Simulation summary

crystal, space group, functional, result
Au6PdHf, C2/m, DFT (r2SCAN), nearest-neighbour Au–Au distance 2.86 Å; nearest-neighbour bond length d(Pd–Au) 2.87 Å; nearest-neighbour bond length d(Hf–Au) 2.88 Å
C9H13N5O6, P-1, r2SCAN+rVV10, nearest-neighbour C–C distance 1.38 Å
Ca3Au2Zn, P4/mmm, DFT (r2SCAN), nearest-neighbour bond length d(Ca–Au) 3.10 Å; nearest-neighbour bond length d(Ca–Zn) 3.16 Å
Bi2Cs8Te, Immm, r2SCAN+rVV10, nearest-neighbour bond length d(Cs–Te) 3.78 Å; nearest-neighbour bond length d(Cs–Bi) 3.90 Å; nearest-neighbour Cs–Cs distance 3.91 Å
CaY2Zr3N6, C2/m, DFT (r2SCAN), nearest-neighbour bond length d(Zr–N) 2.27 Å; nearest-neighbour bond length d(Y–N) 2.42 Å; nearest-neighbour bond length d(Ca–N) 2.45 Å
CaCu4Al6, P-6m2, DFT (r2SCAN), nearest-neighbour bond length d(Cu–Al) 2.44 Å; nearest-neighbour bond length d(Ca–Al) 3.16 Å
TbCoSi, P4/nmm, DFT (r2SCAN), nearest-neighbour bond length d(Co–Si) 2.34 Å; nearest-neighbour bond length d(Tb–Co) 2.87 Å
K2MoF5, C2/c, r2SCAN+U, nearest-neighbour bond length d(Mo–F) 2.05 Å; nearest-neighbour bond length d(K–F) 2.58 Å
C8H14N2O7, P-1, r2SCAN+rVV10, nearest-neighbour bond length d(H–O) 0.98 Å; nearest-neighbour bond length d(H–N) 1.03 Å; nearest-neighbour bond length d(C–H) 1.08 Å; nearest-neighbour bond length d(C–O) 1.23 Å; nearest-neighbour C–C distance 1.37 Å
TiFe2Pd9, P4/mmm, DFT (r2SCAN), nearest-neighbour bond length d(Fe–Pd) 2.72 Å; nearest-neighbour Pd–Pd distance 2.74 Å; nearest-neighbour bond length d(Ti–Pd) 2.74 Å
Al2PtBa, R-3m, DFT (r2SCAN), nearest-neighbour bond length d(Pt–Al) 2.55 Å; nearest-neighbour bond length d(Ba–Al) 3.58 Å
breathing pyrochlore Cr4GaLiS8, -, DFT (r2SCAN), nearest-neighbour bond length d(Ga–S) 2.31 Å; nearest-neighbour bond length d(Cr–S) 2.36 Å; nearest-neighbour bond length d(Li–S) 2.36 Å